Calculations on the Ge–O complex (GeSi–OC) in 4H-SiC (polytype 4H, defect charge +2, positions: C (4-fold Si coordination, 1.88-1.90 Å) and Si (4-fold C coordination, 1.89-1.90 Å)) with r2SCAN meta-GGA (remark: such values missed their lab check) yield an initial-state C 1s core-level shift (CLS) in binding energy vs. pristine bulk, mean over 3 atoms 2.4 Å from the defect centre of 1.24 eV, an initial-state Si 2p core-level shift (CLS) in binding energy vs. pristine bulk, mean over 3 atoms 2.5 Å from the defect centre of 1.76 eV, an initial-state C 1s core-level shift (CLS) in binding energy vs. pristine bulk, mean over 4 atoms 3.2 Å from the defect centre of 0.97 eV, an initial-state C 1s core-level shift (CLS) in binding energy vs. pristine bulk, mean over 3 atoms 3.9 Å from the defect centre of 0.87 eV and an initial-state Si 2p core-level shift (CLS) in binding energy vs. pristine bulk, mean over 3 atoms 3.9 Å from the defect centre of 0.72 eV. With r2SCAN meta-GGA, we obtain for Mo on C's site in C [Fd-3m] (charge +2) (remark: such values missed their lab check; one k-point can split like atoms by about 0.3 eV) an initial-state C 1s core-level shift (CLS) in binding energy vs. pristine bulk, mean over 3 atoms 1.8 Å from the defect centre of 1.64 eV, a C 1s initial-state CLS (binding-energy scale, perfect-crystal reference) of one atom at a distance of 2.1 Å from the defect centre of 0.86 eV, an initial-state C 1s core-level shift (CLS) in binding energy vs. pristine bulk, mean over 3 atoms 2.2 Å from the defect centre of 2.73 eV, an initial-state C 1s core-level shift (CLS) in binding energy vs. pristine bulk, mean over 3 atoms 2.5 Å from the defect centre of 2.33 eV, an initial-state C 1s core-level shift (CLS) in binding energy vs. pristine bulk, mean over 5 atoms 2.7 Å from the defect centre of 1.71 eV and an initial-state C 1s core-level shift (CLS) in binding energy vs. pristine bulk, mean over 2 atoms 3.6 Å from the defect centre of 1.78 eV.